According to r²SCAN+D4, trigonal Hg3TiSe2F6 (P-3m1, trigonal) has a density of 6.58 g/cm³ and an energy above competing phases of -41 meV/atom. According to r²SCAN+rVV10, orthorhombic nickel sulfate (Cmcm, orthorhombic) has a density of 4.10 g/cm³ and a cohesive energy of 4.69 eV/atom. When it is measured, the density is 4.01 g/cm³ (orthorhombic (I), X-ray density, X-ray diffraction). At the rev-vdW-DF2 level, triclinic SnI2Cl6 (P-1, triclinic) shows a density of 3.47 g/cm³. According to r2SCAN, cubic lithium scandate (Fd-3m, cubic) has a density of 3.40 g/cm³, an energy above competing phases of 50 meV/atom and a cohesive energy of 6.02 eV/atom. According to r2SCAN, hexagonal PbTaS2 (P6_3/mmc, hexagonal) has a density of 8.53 g/cm³ and a states at Fermi level of 0.27 per eV per atom. According to r2SCAN, rhombohedral TlLaSe2 (R-3m, rhombohedral) has a density of 6.42 g/cm³, an energy above competing phases of -29 meV/atom and a cohesive energy of 4.43 eV/atom. According to r²SCAN+rVV10, monoclinic BaSrPb (P2_1/m, monoclinic) has a density of 5.80 g/cm³ and a cohesive energy of 3.15 eV/atom. At the r2SCAN level, SrInAsO (P3m1) shows a density of 5.24 g/cm³ and a cohesive energy of 4.13 eV/atom. At the r2SCAN level, orthorhombic BaYCuS3 (Cmcm, orthorhombic) shows a density of 4.61 g/cm³, an energy above competing phases of -72 meV/atom and a cohesive energy of 5.14 eV/atom. At the r2SCAN level, rhombohedral LiIrPtAl (R3m, rhombohedral) shows a density of 13.50 g/cm³, an energy above competing phases of 66 meV/atom, a cohesive energy of 5.30 eV/atom and a states at Fermi level of 0.25 per eV per atom. According to r²SCAN+rVV10, orthorhombic LiGeI3 (Imm2, orthorhombic) has a density of 4.76 g/cm³ and a cohesive energy of 2.71 eV/atom. According to r²SCAN+rVV10, cubic ZrHg3 (Pm-3m, cubic) has a density of 13.68 g/cm³, an energy above competing phases of -16 meV/atom, a cohesive energy of 2.22 eV/atom and a states at Fermi level of 0.79 per eV per atom. According to r2SCAN, monoclinic Th2RuGe2 (C2/m, monoclinic) has a density of 10.26 g/cm³, a cohesive energy of 5.96 eV/atom and a states at Fermi level of 0.419 per eV per atom. At the r2SCAN level, cubic K3TaS4 (I-43m, cubic) shows a density of 3.04 g/cm³ and a cohesive energy of 4.25 eV/atom. According to r2SCAN, orthorhombic K3Sn3BiAs2 (Cmc2_1, orthorhombic) has a density of 4.53 g/cm³, an energy above competing phases of 15 meV/atom and a cohesive energy of 2.70 eV/atom. According to r2SCAN, rhombohedral Sr3MoN4 (R3c, rhombohedral) has a density of 5.04 g/cm³ and a cohesive energy of 4.75 eV/atom. According to r²SCAN+rVV10, trigonal Ca2GaAlSi2 (P3m1, trigonal) has a density of 2.98 g/cm³, an energy above competing phases of 17 meV/atom, a cohesive energy of 3.97 eV/atom and a states at Fermi level of 0.30 per eV per atom. At the r²SCAN+D4 level, hexagonal WMoSe4 (P-6m2, hexagonal) shows a density of 7.30 g/cm³ and an energy above competing phases of 24 meV/atom. According to r²SCAN+rVV10, monoclinic aluminum bromide (P2_1/c, monoclinic) has a density of 3.45 g/cm³, an energy above competing phases of 23 meV/atom and a cohesive energy of 3.26 eV/atom. Measurements on it find a density of 3.2 g/cm³ (monoclinic, 298 K) and a cohesive energy of 2.95 eV per atom (heats of formation). According to r2SCAN, tetragonal La2NiPd5 (P4/mmm, tetragonal) has a density of 9.99 g/cm³, an energy above competing phases of 82 meV/atom, a cohesive energy of 4.78 eV/atom and a states at Fermi level of 0.28 per eV per atom. According to r²SCAN+rVV10, cubic SrPdAs (P2_13, cubic) has a density of 6.26 g/cm³, an energy above competing phases of 64 meV/atom, a cohesive energy of 4.17 eV/atom and a states at Fermi level of 0.14 per eV per atom. According to r2SCAN, LiWO3 (Pm-3m) has a density of 6.89 g/cm³, an energy above competing phases of 131 meV/atom, a cohesive energy of 5.81 eV/atom and a states at Fermi level of 0.19 per eV per atom. According to r2SCAN, triclinic WMo2Te2O15 (P1, triclinic) has a density of 5.89 g/cm³, an energy above competing phases of 49 meV/atom and a cohesive energy of 4.93 eV/atom. At the r²SCAN+rVV10 level, SiOSe (P21/c) shows a density of 3.22 g/cm³, an energy above competing phases of 97 meV/atom and a cohesive energy of 5.14 eV/atom.